intermetallic FePt6Zn in P4/mmm, no. 123 by PBEsol => energy of formation -0.27 eV/atom